Relaxed structures from a DFT study of the reaction N-H* + Ti(NMe2)4 → N-Ti(NMe2)3* + HNMe2 (first ligand exchange) on Si(100)-(2×1), with one NH2 and one H on each dimer, and every NH2 on the same side of the row

They can include metastable forms, forms that only their symmetry keeps from distorting, and reference structures, such as a clean host or a free molecule. Many lattices were held, and may come from another functional. Learned potentials proposed many of the starting structures, and made any amorphous part.

A slab (8 C, 52 H, 8 N, 56 Si and 1 Ti atoms), relaxed in r2SCAN+rVV10 with the first 32 atoms held:
125
Lattice="10.8715 0 0 0 10.8715 0 0 0 30" pbc="T T F"
H 0.806 0.806 6.005
H 6.239 0.804 6
H 1.912 1.912 6.005
H 7.35 1.914 6
H 3.524 3.524 6.005
H 8.957 3.522 6
H 4.63 4.63 6.005
H 10.068 4.632 6
H 0.804 6.239 6
H 6.242 6.242 6.005
H 7.348 7.348 6.005
H 1.914 7.35 6
H 3.522 8.957 6
H 8.959 8.959 6.005
H 4.632 10.068 6
H 10.066 10.066 6.005
Si 0 0 6.928
Si 5.436 0 6.928
Si 2.718 2.718 6.928
Si 8.154 2.718 6.928
Si 0 5.436 6.928
Si 5.436 5.436 6.928
Si 2.718 8.154 6.928
Si 8.154 8.154 6.928
Si 4.077 1.359 8.287
Si 9.513 1.359 8.287
Si 1.359 4.077 8.287
Si 6.795 4.077 8.287
Si 4.077 6.795 8.287
Si 9.513 6.795 8.287
Si 1.359 9.513 8.287
Si 6.795 9.513 8.287
Si 8.129 0.022 9.644
Si 5.459 2.69 9.641
Si 10.85 2.741 9.64
Si 8.176 5.418 9.641
Si 2.696 5.457 9.642
Si 0.017 8.133 9.644
Si 5.415 8.178 9.643
Si 2.746 10.848 9.639
Si 1.367 1.361 10.91
Si 4.077 4.07 10.914
Si 6.799 6.802 10.921
Si 9.502 9.509 10.926
Si 6.789 1.352 11.084
Si 9.509 4.076 11.073
Si 1.359 6.796 11.074
Si 4.086 9.519 11.082
Si 2.724 2.71 12.239
Si 5.448 5.421 12.221
Si 0.012 10.868 12.217
Si 8.146 8.155 12.263
Si 8.155 2.711 12.469
Si 0.004 5.429 12.467
Si 2.728 8.151 12.465
Si 5.444 10.863 12.504
Si 9.606 1.292 13.696
Si 4.005 1.428 13.741
Si 1.442 4.012 13.715
Si 6.729 4.143 13.718
Si 4.166 6.716 13.691
Si 9.446 6.849 13.722
Si 1.295 9.581 13.704
Si 6.871 9.44 13.781
Si 2.193 0.503 14.93
Si 0.518 2.231 14.95
Si 4.922 3.241 14.932
Si 3.23 4.961 14.947
Si 7.643 5.94 14.932
Si 10.373 8.655 14.907
Si 5.905 7.644 14.978
Si 8.691 10.401 14.955
H 2.505 0.131 16.344
H 5.288 2.9 16.34
H 8.019 5.541 16.329
H 10.774 8.283 16.303
N 8.357 0.118 16.549
N 5.276 8.047 16.539
N 0.252 2.722 16.607
N 2.921 5.495 16.585
H 2.36 6.337 16.661
H 8.717 1.034 16.786
H 10.525 3.522 16.771
H 4.765 7.313 17.019
H 2.523 4.791 17.199
H 5.812 8.607 17.192
H 4.537 10.462 17.194
H 5.973 0.606 17.254
H 0.064 2.003 17.296
H 8.425 10.373 17.36
C 5.114 0.266 17.84
H 8.664 7.862 17.824
H 6.841 2.369 17.937
H 8.456 3.087 18.037
H 4.472 1.133 18.067
H 10.521 9.523 18.364
C 7.596 2.733 18.635
H 7.202 7.925 18.836
C 8.281 8.103 18.831
N 5.546 10.453 19.049
H 7.183 3.621 19.142
H 3.948 9.074 19.084
N 8.578 9.468 19.215
C 10.007 9.697 19.323
H 8.744 7.384 19.526
N 7.984 1.712 19.582
H 10.21 10.728 19.629
C 4.432 9.824 19.73
Ti 7.288 10.789 19.772
H 9.89 2.532 20.022
H 3.657 10.559 20.002
H 10.466 9.024 20.065
C 8.958 2.221 20.526
H 4.77 9.327 20.643
H 8.575 3.106 21.061
H 9.215 1.464 21.272
N 7.192 10.424 21.636
H 5.896 1.206 21.741
H 8.474 8.791 21.845
C 6.368 0.467 22.399
C 7.86 9.451 22.461
H 5.563 10.808 22.933
H 7.14 8.83 23.018
H 6.956 1.017 23.151
H 8.513 9.932 23.209

A slab (8 C, 52 H, 8 N, 56 Si and 1 Ti atoms), relaxed in r2SCAN+rVV10 with the first 32 atoms held:
125
Lattice="10.8715 0 0 0 10.8715 0 0 0 30" pbc="T T F"
H 0.806 0.806 6.005
H 6.239 0.804 6
H 1.912 1.912 6.005
H 7.35 1.914 6
H 3.524 3.524 6.005
H 8.957 3.522 6
H 4.63 4.63 6.005
H 10.068 4.632 6
H 0.804 6.239 6
H 6.242 6.242 6.005
H 7.348 7.348 6.005
H 1.914 7.35 6
H 3.522 8.957 6
H 8.959 8.959 6.005
H 4.632 10.068 6
H 10.066 10.066 6.005
Si 0 0 6.928
Si 5.436 0 6.928
Si 2.718 2.718 6.928
Si 8.154 2.718 6.928
Si 0 5.436 6.928
Si 5.436 5.436 6.928
Si 2.718 8.154 6.928
Si 8.154 8.154 6.928
Si 4.077 1.359 8.287
Si 9.513 1.359 8.287
Si 1.359 4.077 8.287
Si 6.795 4.077 8.287
Si 4.077 6.795 8.287
Si 9.513 6.795 8.287
Si 1.359 9.513 8.287
Si 6.795 9.513 8.287
Si 8.126 0.02 9.644
Si 5.459 2.687 9.642
Si 10.849 2.742 9.638
Si 8.174 5.42 9.645
Si 2.695 5.456 9.639
Si 0.014 8.134 9.643
Si 5.417 8.181 9.643
Si 2.748 10.849 9.642
Si 1.365 1.364 10.909
Si 4.074 4.068 10.91
Si 6.803 6.813 10.928
Si 9.498 9.508 10.927
Si 6.785 1.344 11.088
Si 9.506 4.07 11.073
Si 1.36 6.798 11.068
Si 4.096 9.525 11.086
Si 0.004 0.002 12.209
Si 2.726 2.708 12.241
Si 5.444 5.426 12.206
Si 8.146 8.168 12.284
Si 8.156 2.693 12.469
Si 0.004 5.426 12.455
Si 2.732 8.157 12.453
Si 5.453 10.859 12.531
Si 9.592 1.262 13.709
Si 1.434 4.012 13.706
Si 6.722 4.135 13.69
Si 4.165 6.722 13.678
Si 9.453 6.84 13.718
Si 1.299 9.593 13.68
Si 4.001 1.43 13.756
Si 6.887 9.444 13.834
Si 2.174 0.511 14.932
Si 0.495 2.238 14.936
Si 4.905 3.272 14.915
Si 3.213 4.98 14.927
Si 7.644 5.915 14.902
Si 10.4 8.644 14.886
Si 5.911 7.621 14.979
Si 8.71 10.395 15.064
H 0.039 8.247 16.243
H 2.468 0.12 16.346
H 5.267 2.998 16.334
H 8.008 5.483 16.292
H 6.108 0.662 16.493
H 8.687 1.1 16.648
N 0.193 2.749 16.584
N 2.902 5.517 16.565
H 2.397 6.395 16.635
N 5.327 7.971 16.565
N 8.51 0.096 16.68
H 10.543 3.613 16.688
H 4.705 10.465 16.707
H 4.853 7.227 17.064
C 5.389 0.284 17.221
H 10.671 2.053 17.209
H 2.455 4.834 17.168
H 5.817 8.611 17.185
H 7.996 7.761 17.409
H 9.642 9.401 17.504
H 4.782 1.128 17.587
H 6.886 2.501 17.714
H 9.588 7.017 17.666
H 8.374 3.458 17.762
C 8.825 7.667 18.113
N 6.069 10.485 18.32
C 7.685 2.847 18.373
N 9.371 9 18.404
H 0.475 8.302 18.746
Ti 7.946 10.762 18.677
H 4.321 9.396 18.764
N 8.363 1.74 19.004
H 8.45 7.189 19.019
H 7.235 3.525 19.118
C 10.594 8.949 19.216
H 0.138 9.956 19.307
C 5.08 10.01 19.274
H 10.189 2.745 19.385
H 4.542 10.846 19.75
C 9.399 2.183 19.909
H 5.546 9.411 20.056
H 10.377 8.573 20.214
H 9.862 1.331 20.413
H 8.387 8.179 20.629
N 7.878 10.226 20.577
H 8.993 2.854 20.685
H 7.1 1.268 21.032
C 8.033 8.975 21.279
C 7.309 0.314 21.515
H 7.074 8.638 21.711
H 6.365 10.807 21.941
H 8.735 9.062 22.126
H 7.989 0.493 22.365

A slab (8 C, 52 H, 8 N, 56 Si and 1 Ti atoms), relaxed in r2SCAN+rVV10 with the first 32 atoms held:
125
Lattice="10.8715 0 0 0 10.8715 0 0 0 30" pbc="T T F"
H 0.806 0.806 6.005
H 6.239 0.804 6
H 1.912 1.912 6.005
H 7.35 1.914 6
H 3.524 3.524 6.005
H 8.957 3.522 6
H 4.63 4.63 6.005
H 10.068 4.632 6
H 0.804 6.239 6
H 6.242 6.242 6.005
H 7.348 7.348 6.005
H 1.914 7.35 6
H 3.522 8.957 6
H 8.959 8.959 6.005
H 4.632 10.068 6
H 10.066 10.066 6.005
Si 0 0 6.928
Si 5.436 0 6.928
Si 2.718 2.718 6.928
Si 8.154 2.718 6.928
Si 0 5.436 6.928
Si 5.436 5.436 6.928
Si 2.718 8.154 6.928
Si 8.154 8.154 6.928
Si 4.077 1.359 8.287
Si 9.513 1.359 8.287
Si 1.359 4.077 8.287
Si 6.795 4.077 8.287
Si 4.077 6.795 8.287
Si 9.513 6.795 8.287
Si 1.359 9.513 8.287
Si 6.795 9.513 8.287
Si 8.131 0.024 9.644
Si 5.459 2.696 9.644
Si 10.847 2.74 9.64
Si 8.176 5.41 9.64
Si 2.695 5.459 9.643
Si 0.022 8.132 9.643
Si 5.414 8.177 9.64
Si 2.739 10.85 9.641
Si 1.356 1.359 10.916
Si 4.077 4.078 10.92
Si 6.795 6.792 10.911
Si 9.514 9.515 10.921
Si 6.796 1.361 11.084
Si 9.507 4.068 11.079
Si 1.358 6.795 11.081
Si 4.079 9.515 11.075
Si 0.003 0.002 12.242
Si 2.718 2.713 12.23
Si 5.442 5.436 12.235
Si 8.159 8.142 12.226
Si 8.16 2.707 12.493
Si 0.001 5.42 12.468
Si 2.728 8.154 12.472
Si 5.441 10.867 12.477
Si 9.606 1.287 13.75
Si 4.003 1.429 13.718
Si 1.439 4.003 13.717
Si 6.724 4.149 13.728
Si 4.168 6.738 13.721
Si 9.443 6.849 13.71
Si 6.889 9.441 13.712
Si 1.299 9.586 13.716
Si 2.213 0.509 14.942
Si 4.903 3.244 14.915
Si 3.221 4.965 14.946
Si 7.645 5.947 14.939
Si 10.38 8.638 14.908
Si 0.515 2.245 14.996
Si 5.957 7.678 14.966
Si 8.683 10.354 14.958
H 2.643 0.103 16.318
H 5.239 2.906 16.327
H 8.03 5.577 16.34
H 10.772 8.249 16.302
N 0.187 2.817 16.607
N 2.92 5.443 16.597
N 5.655 8.191 16.607
N 8.339 10.759 16.614
H 10.614 3.726 16.663
H 2.414 6.313 16.718
H 5.169 9.073 16.719
H 8.007 0.822 16.817
H 7.592 2.947 17.11
H 7.757 10.099 17.124
H 2.497 4.736 17.189
H 5.231 7.501 17.218
H 10.621 2.192 17.283
H 5.719 1.084 17.526
H 10.79 10.468 17.788
H 1.219 0.761 18.074
C 7.628 2.962 18.216
H 8.065 7.934 18.203
H 9.579 8.844 18.322
H 8.632 3.281 18.511
H 6.913 3.737 18.534
C 0.457 0.141 18.57
C 5.942 1.274 18.591
N 7.316 1.678 18.802
H 5.236 2.051 18.928
C 8.739 8.458 18.903
H 5.724 0.355 19.143
H 0.999 10.283 19.197
N 10.421 0.965 19.349
H 0.901 2.568 19.596
H 9.132 7.704 19.606
N 8.052 9.523 19.603
Ti 8.566 0.513 19.677
H 6.195 8.523 19.76
C 0.288 1.88 20.201
C 6.959 9 20.397
H 10.478 2.476 20.812
H 0.976 1.346 20.878
H 6.477 9.796 20.97
H 7.308 8.234 21.111
H 6.815 2.512 21.311
N 8.248 1.007 21.489
H 9.654 10.398 21.995
C 7.369 1.98 22.086
C 8.999 0.261 22.477
H 7.927 2.72 22.684
H 6.643 1.506 22.768
H 9.633 0.922 23.09
H 8.334 10.585 23.165

A slab (8 C, 52 H, 8 N, 56 Si and 1 Ti atoms), relaxed in r2SCAN+rVV10 with the first 32 atoms held:
125
Lattice="10.8715 0 0 0 10.8715 0 0 0 30" pbc="T T F"
H 0.806 0.806 6.005
H 6.239 0.804 6
H 1.912 1.912 6.005
H 7.35 1.914 6
H 3.524 3.524 6.005
H 8.957 3.522 6
H 4.63 4.63 6.005
H 10.068 4.632 6
H 0.804 6.239 6
H 6.242 6.242 6.005
H 7.348 7.348 6.005
H 1.914 7.35 6
H 3.522 8.957 6
H 8.959 8.959 6.005
H 4.632 10.068 6
H 10.066 10.066 6.005
Si 0 0 6.928
Si 5.436 0 6.928
Si 2.718 2.718 6.928
Si 8.154 2.718 6.928
Si 0 5.436 6.928
Si 5.436 5.436 6.928
Si 2.718 8.154 6.928
Si 8.154 8.154 6.928
Si 4.077 1.359 8.287
Si 9.513 1.359 8.287
Si 1.359 4.077 8.287
Si 6.795 4.077 8.287
Si 4.077 6.795 8.287
Si 9.513 6.795 8.287
Si 1.359 9.513 8.287
Si 6.795 9.513 8.287
Si 8.131 0.023 9.643
Si 5.461 2.695 9.639
Si 10.848 2.741 9.644
Si 8.176 5.411 9.64
Si 2.694 5.46 9.642
Si 0.022 8.134 9.641
Si 5.412 8.178 9.643
Si 2.738 10.849 9.641
Si 1.357 1.357 10.919
Si 4.08 4.077 10.911
Si 6.797 6.793 10.913
Si 9.514 9.514 10.92
Si 6.794 1.361 11.08
Si 9.508 4.076 11.081
Si 1.356 6.798 11.079
Si 4.071 9.513 11.08
Si -0.001 0.001 12.243
Si 2.729 2.711 12.223
Si 5.439 5.433 12.229
Si 8.161 8.143 12.229
Si 8.156 2.711 12.484
Si 0.003 5.431 12.474
Si 2.718 8.15 12.482
Si 5.437 10.867 12.473
Si 9.597 1.294 13.74
Si 4.006 1.429 13.722
Si 1.451 4.004 13.699
Si 6.718 4.147 13.72
Si 4.165 6.726 13.719
Si 9.443 6.862 13.728
Si 6.88 9.439 13.704
Si 1.283 9.583 13.73
Si 2.205 0.511 14.935
Si 4.918 3.23 14.935
Si 7.638 5.941 14.933
Si 10.352 8.665 14.943
Si 0.519 2.25 14.966
Si 3.219 4.958 14.957
Si 5.955 7.671 14.957
Si 8.647 10.385 14.957
H 2.607 0.126 16.327
H 5.317 2.845 16.326
H 8.003 5.565 16.337
H 10.73 8.289 16.344
N 0.255 2.853 16.564
N 2.869 5.506 16.573
H 2.473 6.435 16.645
N 5.661 8.182 16.602
N 8.26 10.868 16.586
H 7.825 0.905 16.69
H 10.768 3.793 16.66
H 5.111 9.027 16.71
H 7.751 10.187 17.14
H 2.354 4.876 17.18
H 5.293 7.472 17.227
H 10.8 2.28 17.338
H 10.631 0.021 17.938
H 2.457 2.677 17.899
H 10.089 5.551 17.88
H 3.976 3.452 18.405
H 1.405 0.417 18.495
H 3.813 1.683 18.451
C 3.277 2.631 18.63
H 9.352 4.145 18.679
H 1.318 6.445 18.726
C 0.367 0.298 18.816
C 9.955 5.041 18.851
H 8.689 1.235 19.048
N 10.755 1.516 19.433
N 0.351 4.706 19.457
H 9.368 5.73 19.481
H 0.323 10.318 19.516
C 1.171 5.882 19.662
C 9.382 1.393 19.888
N 2.771 2.709 19.986
H 2.156 5.606 20.051
Ti 0.893 2.995 20.151
H 9.067 2.299 20.419
H 0.705 6.581 20.378
H 9.258 0.543 20.579
H 4.419 1.742 20.882
H 4.52 3.51 20.858
C 3.822 2.663 20.972
H 3.402 2.705 21.979
N 0.536 3.104 22.019
H 1.009 1.057 22.109
H 10.829 5.101 22.232
C 0.655 1.865 22.759
C 0.051 4.192 22.831
H 10.562 1.551 23.191
H 9.934 3.966 23.266
H 1.371 1.958 23.592
H 0.73 4.404 23.673

A slab (8 C, 52 H, 8 N, 56 Si and 1 Ti atoms), relaxed in r2SCAN+rVV10 with the first 32 atoms held:
125
Lattice="10.8715 0 0 0 10.8715 0 0 0 30" pbc="T T F"
H 0.806 0.806 6.005
H 6.239 0.804 6
H 1.912 1.912 6.005
H 7.35 1.914 6
H 3.524 3.524 6.005
H 8.957 3.522 6
H 4.63 4.63 6.005
H 10.068 4.632 6
H 0.804 6.239 6
H 6.242 6.242 6.005
H 7.348 7.348 6.005
H 1.914 7.35 6
H 3.522 8.957 6
H 8.959 8.959 6.005
H 4.632 10.068 6
H 10.066 10.066 6.005
Si 0 0 6.928
Si 5.436 0 6.928
Si 2.718 2.718 6.928
Si 8.154 2.718 6.928
Si 0 5.436 6.928
Si 5.436 5.436 6.928
Si 2.718 8.154 6.928
Si 8.154 8.154 6.928
Si 4.077 1.359 8.287
Si 9.513 1.359 8.287
Si 1.359 4.077 8.287
Si 6.795 4.077 8.287
Si 4.077 6.795 8.287
Si 9.513 6.795 8.287
Si 1.359 9.513 8.287
Si 6.795 9.513 8.287
Si 8.134 0.024 9.644
Si 5.464 2.695 9.641
Si 10.845 2.74 9.644
Si 8.176 5.407 9.639
Si 2.696 5.46 9.642
Si 0.024 8.135 9.643
Si 5.413 8.175 9.641
Si 2.733 10.85 9.642
Si 1.347 1.353 10.923
Si 4.083 4.078 10.912
Si 6.794 6.785 10.91
Si 9.519 9.52 10.924
Si 6.806 1.366 11.083
Si 9.505 4.071 11.084
Si 1.357 6.795 11.078
Si 4.073 9.513 11.072
Si 2.724 2.711 12.213
Si 5.443 5.429 12.24
Si 8.168 8.132 12.213
Si 10.862 0.008 12.269
Si 8.164 2.712 12.506
Si 0 5.427 12.47
Si 2.721 8.151 12.475
Si 5.443 10.869 12.458
Si 4.017 1.432 13.698
Si 1.448 4.004 13.694
Si 6.721 4.146 13.744
Si 4.163 6.732 13.72
Si 9.448 6.864 13.72
Si 6.883 9.43 13.672
Si 1.289 9.573 13.732
Si 9.597 1.299 13.791
Si 2.238 0.499 14.916
Si 4.9 3.23 14.929
Si 3.218 4.956 14.941
Si 7.644 5.957 14.939
Si 5.955 7.683 14.947
Si 10.351 8.668 14.936
Si 0.566 2.237 14.985
Si 8.607 10.375 14.962
H 2.657 0.138 16.31
H 5.213 2.846 16.338
H 8.021 5.61 16.347
H 10.725 8.261 16.331
N 7.918 10.775 16.493
N 0.416 2.773 16.63
N 2.869 5.434 16.584
N 5.653 8.233 16.584
H 2.403 6.329 16.69
H 5.044 9.043 16.655
H 10.728 3.598 16.808
H 7.379 10.045 16.947
H 7.356 2.459 17.061
H 2.36 4.737 17.119
H 8.376 0.503 17.171
H 5.313 7.522 17.224
H 0.287 2.105 17.39
H 8.581 3.572 17.694
H 0.833 10.53 17.677
C 7.73 2.945 17.973
H 9.979 10.422 18.073
H 6.927 3.607 18.338
C 0.102 10.555 18.502
H 6.463 0.706 18.605
H 0.606 5.33 18.65
N 8.118 1.966 18.975
H 0.316 9.68 19.139
H 2.283 1.212 19.194
H 1.476 3.873 19.169
N 0.182 0.912 19.256
H 9.104 5.609 19.305
C 6.975 1.204 19.441
C 0.735 4.614 19.479
N 10.358 3.976 19.815
C 1.465 1.07 19.918
H 6.231 1.852 19.933
Ti 9.773 2.163 19.936
C 9.32 4.933 20.148
H 7.283 0.439 20.159
H 1.146 5.18 20.331
H 8.384 4.419 20.401
H 1.711 0.194 20.539
H 1.456 1.948 20.579
H 9.601 5.554 21.013
H 9.548 10.516 21.279
N 9.472 1.687 21.77
C 9.422 0.293 22.152
H 8.458 0.037 22.624
H 9.405 3.612 22.601
H 10.215 0.04 22.875
C 9.347 2.565 22.909
H 8.39 2.417 23.433
H 10.149 2.388 23.645

A slab (8 C, 52 H, 8 N, 56 Si and 1 Ti atoms), relaxed in r2SCAN+rVV10 with the first 32 atoms held:
125
Lattice="10.8715 0 0 0 10.8715 0 0 0 30" pbc="T T F"
H 0.806 0.806 6.006
H 6.239 0.804 6
H 1.912 1.912 6.006
H 7.35 1.914 6
H 3.524 3.524 6.006
H 8.957 3.522 6
H 4.63 4.63 6.006
H 10.068 4.632 6
H 0.804 6.239 6
H 6.242 6.242 6.006
H 7.348 7.348 6.006
H 1.914 7.35 6
H 3.522 8.957 6
H 8.959 8.959 6.006
H 4.632 10.068 6
H 10.066 10.066 6.006
Si 0 0 6.928
Si 5.436 0 6.928
Si 2.718 2.718 6.928
Si 8.154 2.718 6.928
Si 0 5.436 6.928
Si 5.436 5.436 6.928
Si 2.718 8.154 6.928
Si 8.154 8.154 6.928
Si 4.077 1.359 8.287
Si 9.513 1.359 8.287
Si 1.359 4.077 8.287
Si 6.795 4.077 8.287
Si 4.077 6.795 8.287
Si 9.513 6.795 8.287
Si 1.359 9.513 8.287
Si 6.795 9.513 8.287
Si 8.135 0.024 9.645
Si 5.464 2.695 9.641
Si 10.845 2.74 9.645
Si 8.177 5.407 9.639
Si 2.696 5.46 9.642
Si 0.024 8.136 9.644
Si 5.413 8.175 9.642
Si 2.733 10.851 9.642
Si 1.347 1.353 10.923
Si 4.084 4.079 10.911
Si 6.795 6.786 10.911
Si 9.52 9.521 10.925
Si 6.806 1.367 11.083
Si 9.505 4.072 11.085
Si 1.357 6.796 11.079
Si 4.073 9.514 11.073
Si 2.725 2.712 12.212
Si 5.443 5.429 12.24
Si 8.169 8.134 12.214
Si 10.863 0.009 12.271
Si 8.164 2.713 12.508
Si 0 5.428 12.47
Si 2.721 8.152 12.474
Si 5.444 10.87 12.459
Si 4.017 1.434 13.698
Si 1.449 4.004 13.692
Si 6.72 4.147 13.746
Si 4.163 6.733 13.717
Si 9.449 6.865 13.722
Si 6.885 9.431 13.674
Si 1.291 9.574 13.733
Si 9.597 1.301 13.794
Si 2.239 0.5 14.916
Si 4.899 3.232 14.931
Si 3.218 4.959 14.939
Si 7.642 5.959 14.938
Si 5.953 7.685 14.946
Si 10.353 8.669 14.938
Si 0.568 2.239 14.985
Si 8.609 10.375 14.965
H 2.661 0.138 16.31
H 5.209 2.847 16.34
H 8.02 5.614 16.347
H 10.728 8.265 16.334
N 7.923 10.774 16.498
N 0.423 2.785 16.627
N 2.868 5.444 16.58
N 5.646 8.235 16.581
H 5.051 9.054 16.648
H 2.392 6.334 16.679
H 10.748 3.62 16.802
H 7.362 2.48 17.024
H 7.389 10.044 16.957
H 2.368 4.746 17.121
H 8.374 0.514 17.171
H 5.287 7.527 17.215
H 0.284 2.125 17.391
H 8.591 3.592 17.652
H 0.855 10.591 17.701
C 7.735 2.974 17.933
H 9.999 10.458 18.082
H 6.934 3.645 18.286
C 0.117 10.604 18.519
H 6.45 0.753 18.576
H 0.605 5.368 18.605
N 8.111 2.003 18.948
H 2.268 1.3 19.223
H 1.467 3.921 19.165
H 9.106 5.671 19.226
H 0.338 9.731 19.157
N 0.173 0.961 19.275
C 6.963 1.25 19.413
C 0.72 4.666 19.449
N 10.337 4.035 19.776
C 1.45 1.14 19.943
H 6.222 1.904 19.903
Ti 9.756 2.22 19.922
H 7.266 0.485 20.133
C 9.299 5.001 20.079
H 8.354 4.496 20.317
H 1.117 5.248 20.297
H 1.708 0.267 20.562
H 1.422 2.015 20.608
H 9.567 5.629 20.944
H 9.598 10.589 21.355
N 9.418 1.773 21.756
C 9.391 0.394 22.19
H 9.235 3.723 22.511
H 8.408 0.12 22.609
C 9.192 2.686 22.851
H 10.142 0.2 22.974
H 8.208 2.523 23.321
H 9.95 2.563 23.642

A slab (28 H, 4 N and 56 Si atoms), relaxed in r2SCAN+rVV10 with the first 32 atoms held:
88
Lattice="10.8715 0 0 0 10.8715 0 0 0 30" pbc="T T F"
H 0.806 0.806 6.006
H 6.239 0.804 6
H 1.912 1.912 6.006
H 7.35 1.914 6
H 3.524 3.524 6.006
H 8.957 3.522 6
H 4.63 4.63 6.006
H 10.068 4.632 6
H 0.804 6.239 6
H 6.242 6.242 6.006
H 7.348 7.348 6.006
H 1.914 7.35 6
H 3.522 8.957 6
H 8.959 8.959 6.006
H 4.632 10.068 6
H 10.066 10.066 6.006
Si 0 0 6.928
Si 5.436 0 6.928
Si 2.718 2.718 6.928
Si 8.154 2.718 6.928
Si 0 5.436 6.928
Si 5.436 5.436 6.928
Si 2.718 8.154 6.928
Si 8.154 8.154 6.928
Si 4.077 1.359 8.287
Si 9.513 1.359 8.287
Si 1.359 4.077 8.287
Si 6.795 4.077 8.287
Si 4.077 6.795 8.287
Si 9.513 6.795 8.287
Si 1.359 9.513 8.287
Si 6.795 9.513 8.287
Si 8.132 0.024 9.643
Si 5.46 2.696 9.642
Si 10.849 2.74 9.644
Si 8.177 5.41 9.64
Si 2.696 5.459 9.643
Si 0.024 8.133 9.643
Si 5.414 8.177 9.641
Si 2.736 10.85 9.643
Si 1.355 1.358 10.923
Si 4.078 4.077 10.916
Si 6.794 6.79 10.912
Si 9.517 9.516 10.919
Si 6.8 1.364 11.081
Si 9.51 4.074 11.081
Si 1.358 6.795 11.08
Si 4.074 9.513 11.076
Si 2.725 2.712 12.231
Si 5.439 5.433 12.235
Si 8.166 8.138 12.221
Si 10.868 0.003 12.25
Si 8.161 2.714 12.491
Si 0.004 5.427 12.475
Si 2.724 8.148 12.477
Si 5.44 10.87 12.467
Si 4.017 1.432 13.72
Si 1.451 4.009 13.714
Si 6.721 4.149 13.728
Si 4.165 6.728 13.725
Si 9.447 6.862 13.721
Si 6.879 9.433 13.687
Si 1.289 9.575 13.721
Si 9.595 1.294 13.757
Si 2.223 0.497 14.923
Si 4.925 3.228 14.942
Si 7.644 5.948 14.935
Si 10.352 8.671 14.926
Si 0.545 2.228 14.968
Si 3.233 4.951 14.96
Si 5.957 7.677 14.955
Si 8.62 10.38 14.952
H 2.592 0.127 16.329
H 5.293 2.853 16.341
H 8.019 5.577 16.337
H 10.729 8.292 16.327
N 7.996 10.831 16.504
N 0.324 2.722 16.629
N 2.903 5.447 16.6
N 5.659 8.22 16.59
H 2.413 6.329 16.702
H 5.075 9.046 16.671
H 10.533 3.466 16.811
H 7.467 10.123 17.003
H 8.569 0.496 17.14
H 2.442 4.751 17.177
H 5.311 7.515 17.23
H 0.225 1.999 17.33

A slab (6 C, 45 H, 7 N, 56 Si and 1 Ti atoms), relaxed in r2SCAN+rVV10 with the first 32 atoms held:
115
Lattice="10.8715 0 0 0 10.8715 0 0 0 30" pbc="T T F"
H 0.806 0.806 6.005
H 6.239 0.804 6
H 1.912 1.912 6.005
H 7.35 1.914 6
H 3.524 3.524 6.005
H 8.957 3.522 6
H 4.63 4.63 6.005
H 10.068 4.632 6
H 0.804 6.239 6
H 6.242 6.242 6.005
H 7.348 7.348 6.005
H 1.914 7.35 6
H 3.522 8.957 6
H 8.959 8.959 6.005
H 4.632 10.068 6
H 10.066 10.066 6.005
Si 0 0 6.928
Si 5.436 0 6.928
Si 2.718 2.718 6.928
Si 8.154 2.718 6.928
Si 0 5.436 6.928
Si 5.436 5.436 6.928
Si 2.718 8.154 6.928
Si 8.154 8.154 6.928
Si 4.077 1.359 8.287
Si 9.513 1.359 8.287
Si 1.359 4.077 8.287
Si 6.795 4.077 8.287
Si 4.077 6.795 8.287
Si 9.513 6.795 8.287
Si 1.359 9.513 8.287
Si 6.795 9.513 8.287
Si 8.13 0.023 9.643
Si 5.454 2.697 9.64
Si 10.848 2.741 9.642
Si 8.177 5.415 9.641
Si 2.694 5.462 9.644
Si 0.025 8.125 9.637
Si 5.414 8.176 9.644
Si 2.742 10.85 9.642
Si 1.362 1.361 10.916
Si 4.076 4.079 10.919
Si 6.796 6.794 10.92
Si 9.513 9.5 10.907
Si 6.788 1.361 11.077
Si 9.514 4.081 11.079
Si 1.359 6.798 11.085
Si 4.075 9.512 11.081
Si 2.715 2.725 12.237
Si 5.443 5.43 12.238
Si 8.162 8.146 12.237
Si 0.013 10.846 12.213
Si 8.154 2.717 12.467
Si 0.008 5.43 12.483
Si 2.726 8.151 12.487
Si 5.434 10.87 12.479
Si 9.593 1.266 13.666
Si 4.002 1.439 13.719
Si 1.443 4.011 13.738
Si 6.728 4.144 13.73
Si 4.169 6.724 13.726
Si 9.452 6.868 13.729
Si 6.881 9.445 13.717
Si 1.292 9.588 13.732
Si 2.199 0.535 14.937
Si 0.455 2.224 14.937
Si 4.93 3.221 14.942
Si 7.649 5.946 14.938
Si 10.355 8.68 14.934
Si 3.246 4.948 14.973
Si 5.956 7.673 14.965
Si 8.64 10.41 14.957
H 2.631 0.157 16.317
H 5.298 2.843 16.343
H 9.729 3.087 16.31
H 8.026 5.569 16.34
H 10.733 8.3 16.336
N 8.092 0.069 16.511
N 10.642 2.652 16.473
N 2.971 5.467 16.618
N 5.645 8.196 16.605
H 2.456 6.336 16.708
H 5.12 9.059 16.689
H 8.681 0.669 17.081
H 7.598 10.263 17.08
H 0.036 5.426 17.22
H 5.225 7.498 17.211
H 2.554 4.789 17.251
H 1.756 10.219 18.051
H 7.29 2.44 18.235
H 0.046 10.642 18.163
H 8.44 3.786 18.256
C 0.103 5.544 18.304
Ti 0.005 2.498 18.372
H 0.87 6.306 18.522
H 3.456 1.046 18.745
H 10.015 5.95 18.667
C 1.015 10.743 18.67
C 8.086 2.919 18.828
N 1.363 1.267 18.852
N 0.425 4.282 18.932
N 9.174 2 19.11
C 2.681 1.46 19.409
H 7.961 0.31 19.494
H 2.886 2.525 19.541
H 0.946 10.213 19.634
H 7.631 3.305 19.753
C 8.762 0.909 19.959
H 9.6 0.242 20.17
H 2.785 0.962 20.386
C 0.549 4.399 20.373
H 1.415 5.02 20.651
H 0.697 3.414 20.833
H 10.524 4.849 20.831
H 8.37 1.274 20.922
